Computed values

crystal  space group  system  theory  remark  result
Pt(111)/wz-Al<sub>0.67</sub>Sc<sub>0.33</sub>N(0001)/Pt(111) heterostructure under short-circuit conditions  -  8 cation planes thick, ordered alloy with zigzag chains of the rarer cation, fcc Pt strained to fit the film, single domain, with 1 N added for each outermost cation at its top interface, polarized away from the top interface, at the interface that the polarization points away from  r2SCAN+rVV10  not checked against measurements; an interface reacted  interlayer spacing between the last cation layer of the film and the first electrode layer 4.27 Å; out-of-plane buckling of the electrode's atomic layer adjacent to the film 0.37 Å; area-normalized Bader charge of the adjacent half-electrode 1.63 e/nm²; average Bader charge of the film's outermost N atoms -0.94 e; z(outermost N) − z(outermost cations) in the film (z pointing outward) 2.49 Å
(110) surface of molybdenum with a 2×1 superstructure of oxygen in threefold hollows at half-monolayer coverage  -  C atom (in CH3In; bonded to 3 H and In) of reacted InMe3 (split into CH3In (on Mo) and 2 × CH3 (on Mo)), at a coverage of 0.89/nm²  r2SCAN on r2SCAN+rVV10 geometries  other products may be lower  ground-state QTAIM charge of C -0.42 e; final-state Bader charge of C, including the core-hole charge -1.20 e; ΔN<sub>Bader</sub> of the adsorbate (core-hole state minus ground state, overestimates charge transfer) 0.74
zirconium  #194  Mo solute atom at an Zr lattice site near the I2 SF on (0001)  r2SCAN  not checked against measurements; a lower structure may be missing  segregation energy at the site closest to the fault plane (negative = bound) -0.147 eV; E<sub>seg</sub> at the most stable site near the fault, negative for binding -0.203 eV
the aqueous conversion of [Cu(C2H4NO2)(H2O)4]⁺ (octahedral, doublet, ligand bound by 1 amine N and 1 carboxyl O) to [Cu(C2H4NO2)(H2O)2]⁺ (square planar, doublet, ligand bound by 1 amine N and 1 carboxyl O)  -  balanced by liquid water; ligand, in any protonation state: glycinate  PBE0-D3(BJ)/SMD//B3LYP-D4 with no outer waters  not checked against measurements  ΔG°(25 °C) 0.1 kJ mol⁻¹
IrCl₃* + AlH₂* → AlH₂Cl* + IrCl₂* on Ir(111)  -  -  RPBE//rev-vdW-DF2  this method puts whole depositions too far uphill; a bond is so stretched that an adsorbate may be little more than its pieces  ΔE<sub>r</sub> (each adsorbed species calculated separately) -1.64 eV
alpha-quartz silica  -  substitutional C impurity at the Si site, lowest-energy structure taken separately for each charge  HSE06  not checked against measurements  relaxation volume of the defect with charge 0 -36.5 Å3; rate of change of formation energy with (001) in-plane biaxial tensile strain at charge 0 128 meV/%; dE_f/dε for uniaxial stress ∥ [100] (ε > 0 in tension, q = 0, min. over orientations) 29 meV/%; rate of change of the formation energy with uniaxial-stress tensile strain along [100], q = 0, highest value over orientations 77 meV/%
otherwise clean Ge(001)-2×1  -  reaction SiH2* → SiH* + H* (decomposition of an adsorbed fragment; the group's H moves to a surface Ge atom that is two bonds from its site) bridging the two atoms of one dimer (Ge and Ge), 2.56 nm² cell  transition-state theory on RPBE//r2SCAN+rVV10  r2SCAN+rVV10 missed its lab check on barriers  log k (base 10, s⁻¹), 300 °C 2.5; log k (base 10, s⁻¹), 400 °C 4.0; log k (base 10, s⁻¹), 500 °C 5.2
amorphous SiBCN (hydrogen content 8 at.%, cell composition Si<sub>28</sub>B<sub>24</sub>N<sub>54</sub>C<sub>8</sub>H<sub>10</sub>)  -  reaction B-N + H2 → B-H + H-N of one molecule with one B-N bond, reaction at one typical bond 1.49 Å long, with 2 N and 1 C around the attacked boron and 1 B and 2 Si around the outgoing nitrogen, whose remaining bonds lie 104° and 129° from the reacting bond  rev-vdW-DF2 on r2SCAN+rVV10 geometries  not checked against measurements; the glass is a bond-switching model; this glass's gap and easiest reactions may be those of defects  energy of the unreacted molecule adjacent to the bond vs. the isolated molecule and guest-free glass -0.19 eV
electron-induced heterolytic cleavage ZrF<sub>3</sub>Cl → ZrF<sub>3</sub>⁺ + Cl⁻ in the gas phase  -  -  ωB97M-V//ωB97X-D3(BJ)  not checked against measurements  E<sub>th</sub> (thermochemical, 0 K) 9.38 eV
interstitial H in amorphous InGaZnO4 (cooled at 270 K/ps)  -  charge -1, with H bonded to Ga at 1.59 Å, and 2.41 Å from the nearest O  r2SCAN  a learned potential made the glass; this method's wavenumbers just missed their lab check  frequency of the highest harmonic H mode 1759 1/cm; Q<sub>B</sub>(H) -0.43 e
isolated slab with 5 metal-atom layers built from bulk ferroelectric Pca21 Hf<sub>0.5</sub>Zr<sub>0.5</sub>O<sub>2</sub> in the (111) orientation  -  polar c axis, layer-by-layer Hf/Zr ordering, coverage of 1 H<sub>2</sub>O on each face with 1 H⁺ relocated from the positive to the negative face, both per 45 Å²  one-shot HSE06 on r2SCAN+rVV10 orbitals and geometries  not checked against measurements  surface energy per unit area (mean of both faces, relative to the crystal and free H2O at 0 K) 0.74 J/m2; E<sub>form</sub> from bulk monoclinic P21/c and free molecular H<sub>2</sub>O at 0 K 276.0 meV per cation; bulk energy of the parent phase with respect to monoclinic P21/c bulk 66.1 meV per cation; H<sub>2</sub>O adsorption energy per cell relative to the bare film (negative = favorable) -3.142 eV
alpha-Ga2O3  R-3c  interstitial Mo  r2SCAN  the spin is unsure; a lower state may be missing  unpaired-spin count for q = +2 2; μ_Mo in the PAW sphere at defect charge state q = +2 1.75 Bohr magnetons
orthorhombic Pca2₁ HfO<sub>2</sub>  -  (001) thin film, -3% epitaxial strain, lowest unconstrained path found for ferroelectric switching of 32 f.u.  r2SCAN  not checked against measurements; the path passes a structure below both polar states  polarization switching barrier 30.5 meV per formula unit
Ti(OiPr)4 adsorbed on β-Si3N4(0001) with 6.0 NH2 and 6.0 NH per nm²  -  undissociated, 0.67 molecules/nm²  r2SCAN+rVV10  -  shortest adsorbate–surface Ti–N distance 2.39 Å; shortest hydrogen bond donated by surface N-H groups, H···O distance 2.05 Å; largest change in Ti–O bond distance upon adsorption 0.058 Å; largest change in C–O bond distance upon adsorption 0.014 Å
zinc-blende Ge<sub>0.5</sub>Si<sub>0.5</sub>  -  substitutional Br impurity at the Ge site  DD-RSH-CAM  a lower state may be missing; a charge may not be stable  emission FWHM at 300 K for hole capture in charge state 0 0.25 eV
elementary step MoO<sub>2</sub>Br* → MoO<sub>2</sub>* + Br* on β-Mo<sub>2</sub>N(001) (Mo/N termination)  -  -  r2SCAN+rVV10//rev-vdW-DF2  the same calculation in rev-vdW-DF2 missed its lab check; the barrier may be too low, as DFT didn't follow the whole path  intrinsic activation energy of the surface step, from the adsorbed reactant 0.64 eV
wurtzite-structure AlN with 33.3% of its cation sites occupied by Lu  -  (0001) thin film under +1% biaxial strain, one quasirandom Al<sub>32</sub>Lu<sub>16</sub>N<sub>48</sub> supercell, monodomain state  r2SCAN  not checked against measurements  e33 piezoelectric coefficient 2.36 C m⁻²; e31 piezoelectric coefficient -0.69 C m⁻²; e15 piezoelectric coefficient -0.22 C m⁻²; e<sub>31</sub>,eff of a substrate-clamped thin film -2.05 C m⁻²
a shorted capacitor of polar (Pca21) Hf0.5Zr0.5O2 (001) between Mo(110) electrodes  -  8 cation planes thick, ordered alloy, bcc Mo strained to fit the film, abrupt single-domain model, polarization counted from cubic fluorite, with 1 O removed for each outermost cation at its top interface, polarized toward the top interface  TASK on r2SCAN+rVV10 geometries  not checked against measurements  out-of-plane electric field in the film (negative when opposite to the polarization) -6.9 MV/cm
the reaction chd* → cyclo[CH2CHCHCHCHCH]* + H* on W(110)  -  chd: 1,3-cyclohexadiene  rev-vdW-DF2  this method missed its lab check  intrinsic activation energy of the surface step, from the adsorbed reactant 0.22 eV; TS energy vs. gas-phase reactant -2.50 eV
gaseous Ca(OH)2  -  -  PBE0-D3(BJ)  -  permanent electric dipole moment 0.05 D; E<sub>HOMO</sub> -7.20 eV; theoretical H-L gap 6.04 eV; ZPE correction to the electronic energy 65.2 kJ mol⁻¹; standard molar entropy at 298 K 284 J/(mol K); harmonic frequency of the strongest IR band 414 1/cm
wurtzite AlN with 16.7% La on the cation sublattice, the La atoms occupying only every other basal plane  -  variable-cell relaxation to zero stress, Al<sub>40</sub>La<sub>8</sub>N<sub>48</sub> supercell, single-domain state  r2SCAN  the same calculation in r2SCAN+rVV10 missed its lab check  piezoelectric tensor component d<sub>33</sub> 4.8 pm/V; piezoelectric tensor component d<sub>31</sub> -2.3 pm/V; piezoelectric tensor component d<sub>15</sub> -8.4 pm/V; effective thin-film piezoelectric constant d33,f, clamped in plane, along c 3.34 pm/V
Os2Al3  I4/mmm  randomly placed Al vacancies, 6.0 per 100 lattice sites, or 10% of the Al sites  r2SCAN on PBEsol geometries  -  g(E<sub>F</sub>), electronic density of states per atom at the Fermi level 0.46 states/(eV atom)
amorphous indium zinc oxide with an atomic In:Zn ratio of 1:5  -  Zn atom (neighbours O at 1.92, 1.93, 1.99 and 2.00 Å; H at 2.12 Å; nearest metal Zn at 2.69 Å; 2.12 Å from the defect) at interstitial H (charge 0; as H on metal; nearest metals Zn at 1.7 Å, Zn at 1.8 Å, Zn at 2.1 Å, Zn at 3.0 Å and Zn at 3.1 Å)  HSE06 on r2SCAN geometries  a learned potential made the glass; the structure isn't a minimum in HSE06; the isotropic part lacks core polarization; this form is never the stable one in HSE06  A<sub>iso</sub>(⁶⁷Zn) -28.3 MHz; ⁶⁷Zn hyperfine principal value (smallest in magnitude) -23.5 MHz; intermediate-magnitude ⁶⁷Zn A-tensor principal component -28.0 MHz; principal value of A(⁶⁷Zn) with the largest magnitude -33.5 MHz
clean ruthenium (0001) surface  -  ordered monolayer of the carboxylic acid C9H18O2 (R-COOH → RCOO* + ½ H2, R = octyl), molecular coverage 4.54 nm⁻², 2 per periodic cell  rev-vdW-DF2  this kind of calculation missed its lab check; such tilts were far too large  average tilt of the tails away from the perpendicular to the surface 40 deg
polar orthorhombic (Pca21) HfO2 with Ca on 3.12% of the cation sites and compensating vacancies on 1.56% of the O sites  -  (001) film at -2% biaxial strain, one quasi-random Hf31CaO63 cell  r2SCAN+rVV10  -  volume per cation site 32.39 Å3; ⟨δ<sub>polar</sub>⟩ of the anions from fluorite sites 0.290 Å; σ<sub>in</sub>-plane, mean (+ tensile, − compressive) -10.1 GPa
As_Ni defect 0.2 Å beneath the Al/Ni-terminated (110) surface of NiAl  -  structural relaxation displaces arsenic from the site  r2SCAN+rVV10 on rescaled rev-vdW-DF2 geometries  the same calculation in rev-vdW-DF2 missed its lab check on pure metals  As_Ni defect formation energy with chemical potentials from gas-phase AsH<sub>3</sub> minus 3/2 H<sub>2</sub> for As and the ferromagnetic elemental solid for Ni -0.49 eV; energy of segregation from the corresponding site 4.2 Å deep to this site (negative if favorable) -2.74 eV
Cr_W+V_Se defect complex in free-standing 2H-WSe<sub>2</sub> single layer  -  -  rev-vdW-DF2  its spin or shape changed in this method; such values missed their lab check  (1-/2-) double acceptor level above the valence band 2.38 eV; (1-/2-) double acceptor level below the conduction band -0.78 eV; absolute (-1/-2) transition level (vacuum level = 0) -2.93 eV
C54 TiSi<sub>2</sub> with Ag substituted on Ti sites at the (011) twin boundary  -  Γ = 1/1.13 atoms/nm², orthorhombic axes labelled so that a < b < c  RPBE  not checked against measurements  impurity segregation energy at the most favourable site with respect to a substitutional lattice site in bulk TiSi<sub>2</sub> (negative = exothermic) -0.49 eV
one Co atom on free-standing monolayer 1T-SnS2 with two S vacancies, one in each face and as close as they can be  -  where it lands  r2SCAN+rVV10  -  net atomic charge of Co from Bader analysis 0.19 e; m<sub>Hirshfeld</sub>(Co) 0.93 Bohr magnetons; total magnetization 1 Bohr magnetons; minimum Co–S distance 2.25 Å; minimum Co–Sn distance 2.43 Å
CH<sub>3</sub>CHOH* → CH<sub>3</sub>CHO* + H* on Rh(111)  -  -  r2SCAN+rVV10//rev-vdW-DF2  the same calculation in rev-vdW-DF2 missed its lab check; the slab's lower magnetic state isn't used  intrinsic activation energy of the surface step, from the adsorbed reactant 0.77 eV
reaction GaCl<sub>2</sub>(NH<sub>2</sub>)(g) + e⁻ → GaCl<sub>2</sub>⁻(g) + NH<sub>2</sub>(g)  -  -  ωB97M-V//ωB97X-D3(BJ)  not checked against measurements  E<sub>th</sub> (thermochemical, 0 K) 0.56 eV
amorphous TiO2 with 4.1 OH per nm²  -  reaction O-H* + Ru(EtCp)(NC4H4) → O-Ru(EtCp)* + pyrrole (Ru(EtCp)(NC4H4) = (ethylcyclopentadienyl)(pyrrolyl)ruthenium), 1.46 nm² cell  r2SCAN+rVV10  this method missed its lab check on barriers; one patch of a glass that a learned potential made  activation barrier relative to the adsorbed state 0.99 eV; transition-state energy relative to the separated reactants -0.78 eV